## dilithium telluride [P4/nmm], carriers: electrons, per-atom: 0.1
r2SCAN results
logarithmic mean energy of the phonons that couple with 0.1 electrons per atom in r2SCAN: 11.7 meV